Simulation summary

rev-vdW-DF2 run on solid Ni(C10H20N3S2)2 (C10H20N3S2 has SMILES CCN(CC)C(=S)N=C([S-])N(CC)CC), molecular crystal, space group P-1, 2 formula units per primitive cell (remark: this method missed its lab check on differences between like compounds; melting and decomposition are ignored; this method overstates metal-organics' vapor pressures, on average over tenfold; a very soft mode may overstate the entropy and pressure; this functional's sublimation energies depend on the pseudopotentials) finished: log10 VP (Pa, 275 °C) = 0.4
rev-vdW-DF2 run on TiI adsorbed on the Al-terminated Al3Ti(110) surface pre-covered by 10.7 C nm⁻², 1.4 nm² cell (remark: the surface itself rearranges; the layer has a lower arrangement that the search missed; may include a further rebuilding of the surface) finished: shortest Ti-Al distance (adsorbate Ti, surface Al) = 2.66 Å, shortest bond from adsorbate Ti to surface Ti = 2.87 Å, shortest I-Al distance (adsorbate I, surface Al) = 2.77 Å, d_Ti–I of the adsorbed species = 2.91 Å
r2SCAN ΔSCF on r2SCAN+rVV10 geometries run on monoclinic HfO2(-111) hydroxylated to 2.3 bridged and 2.3 terminal OH groups/nm², N atom (bonded to 2 C and Hf; accepting an H bond from O; one of 2 alike) of intact adsorbed HfCp(NMe2)3, coverage 0.76 per nm² (remark: not checked against measurements) finished: core-level N 1s binding-energy shift relative to N bonded to 2 C and Hf in gaseous HfCp(NMe2)3, a mean over 3 such atoms = 0.26 eV, initial-state part of the N 1s shift relative to N bonded to 2 C and Hf in gaseous HfCp(NMe2)3, a mean over 3 such atoms = 1.23 eV, final-state contribution to the N 1s core-level shift vs. N bonded to 2 C and Hf in gas-phase HfCp(NMe2)3, averaged over 3 such atoms = -0.97 eV
rev-vdW-DF2 run on hydroxyl-covered (0001) face of alpha-Al2O3 with 15.3 bridged OH groups/nm², band of the Al-O stretch of OH bonded to two Al (the higher in wavenumber of 2 such; 3 modes per cell) at the reacting site after the step O-H* + Hf(MeCp)2Me(OMe) → O-Hf(MeCp)2(OMe)* + CH4, 1.4 nm² cell (remark: not checked against measurements; the product may have lower forms) finished: IR band intensity per simulation cell (electric field along the surface normal) = 130 km/mol
HSE06 on r2SCAN geometries run on amorphous oxide of Ga and Zn in the atomic ratio 5:1, O atom (bonded to 3 Ga; 2.90 Å from the defect) at interstitial H (charge -1; as a hydroxyl; nearest metals Zn at 2.3 Å, Ga at 2.3 Å, Ga at 2.4 Å, Ga at 2.7 Å and Ga at 3.0 Å) (remark: such values missed their lab check; a learned potential made the glass; metals trap two of the electrons; includes a lasting rearrangement of the glass) finished: ¹⁷O quadrupole coupling C_Q (eQV_zz/h) = 6.18 MHz
transition-state theory on HSE06-D3(BJ)//r2SCAN+rVV10 with a ωB97M-V cluster correction run on α-cristobalite SiO2(101) with 4.9 single silanols per nm², reaction OH* + AcOH → OAc* + H2O (surface group's replacement), 1.63 nm² cell (remark: not checked against measurements) finished: log10 of the pseudo-first-order rate constant (s⁻¹) for reaction of a free site with the gas at 1 Torr and 100 °C = -4.0, log10 of the pseudo-first-order rate constant (s⁻¹) for reaction of a free site with the gas at 1 Torr and 200 °C = -3.1, log10 of the pseudo-first-order rate constant (s⁻¹) for reaction of a free site with the gas at 1 Torr and 300 °C = -2.5, log10 of the pseudo-first-order rate constant (s⁻¹) for reaction of a free site with the gas at 1 Torr and 400 °C = -2.0, log10(kf/s⁻¹) at 100 °C starting from the adsorbed pre-reaction complex = -3.8, log10(kf/s⁻¹) at 200 °C starting from the adsorbed pre-reaction complex = -0.4
BEEF-vdW on rev-vdW-DF2 geometries run on bare Cu(100) surface, ordered monolayer of the amine C10H6F17N (R-NH2 → RNH2*, R = 1H,1H,2H,2H-perfluorodecyl), 2.63 molecules per nm², 1 per cell (remark: not checked against measurements) finished: reaction energy per molecule relative to the uncoated surface and gas-phase molecules (negative = favorable) = -1.34 eV, φ (uncoated substrate) = 4.74 eV
r2SCAN+rVV10 run on OH-terminated amorphous InGaZnO4 (6.9 OH nm⁻²), band of the Ga-O stretch of OH bonded to Ga (mixed with the bend of OH bonded to two Zn; the lower in wavenumber of 2 such; 2 modes per cell) at the reacting site before the step O-H* + HfCl4 → O-HfCl3* + HCl, 1.2 nm² cell (remark: such values missed their lab check in r2SCAN+rVV10; one small patch, and a learned potential made the glass) finished: lowest harmonic normal-mode frequency within the band = 616 cm^-1, harmonic frequency ω of the band's highest-frequency mode = 635 cm^-1, harmonic infrared absorption frequency for surface-normal polarisation = 623 cm^-1, harmonic wavenumber ν̃ probed by an in-plane electric field = 616 cm^-1
harmonic transition-state theory on r2SCAN+rVV10//rev-vdW-DF2 run on AlCl dissociation step on Al-terminated NiAl(100) (AlCl(a) → Al(a) + Cl(a)) (remark: the same calculation in rev-vdW-DF2 missed its lab check on barriers) finished: 200 °C forward rate constant, log10(k/s⁻¹) = 6.3, 300 °C forward rate constant, log10(k/s⁻¹) = 7.3, 400 °C forward rate constant, log10(k/s⁻¹) = 8.1, log10 of the reverse rate constant in s⁻¹ at 300 °C, per site at unit coverages = 4.5, log10 of the probability of reaction per surface impingement from the gas at 300 °C = 0.0
r2SCAN on HSE06 geometries run on wurtzite aluminum nitride (P63mc), Mo replacing Al (Mo_Al), charge +1, spin 1, about C3v symmetry, nucleus: N with 4 Al at 1.87 to 1.90 Å, 4.27 Å from the atom with the most spin, mean of 6 alike finished: e²Qq/h (¹⁴N) = -0.08 MHz, net spin within the atom's Voronoi cell = 0.002 electrons
LAK on r2SCAN geometries run on amorphous In-Ga oxide (In:Ga = 2:1), O atom (bonded to 3 In and 1 Ga; 2.78 Å from the defect) at an O vacancy (charge 0; the missing O was bonded to 1 In and 2 Ga; nearest metals Ga at 1.5 Å, In at 2.1 Å, Ga at 2.1 Å, In at 3.0 Å and In at 3.5 Å) (remark: such values missed their lab check; a learned potential made the glass) finished: ¹⁷O quadrupole coupling C_Q (eQV_zz/h) = 2.03 MHz
r2SCAN-D4/SMD//B3LYP-D4 run on aqueous cleavage of the Si-N bond of Si(OSi(OH)3)(OH)2-NHSiH3 (a cluster model of nitride with silica on it) by OH⁻ with N(CH3)4⁺, 3 further explicit waters, etchant at 1 mol/L, its parts already together, associative path (remark: this method missed its lab check) finished: G_rel of the reactant complex (RC) at 25 °C, with the infinitely separated reactants set to zero = -41.5 kJ mol⁻¹, Gibbs free energy of the first transition state (Si-O bond formation and H transfer) relative to the separated reactants at 25 °C = 7.1 kJ mol⁻¹, ΔG of the first intermediate (adduct) vs. separated reactants at 25 °C = -7.5 kJ mol⁻¹, TS2 free energy referenced to the free reactants (H-transfer step, T = 25 °C) = 6.7 kJ mol⁻¹, Gibbs free energy change from the separated reactants to the second intermediate, an adduct, at 25 °C = -8.1 kJ mol⁻¹, product-complex free energy at 25 °C, referenced to the free reactants = -67.7 kJ mol⁻¹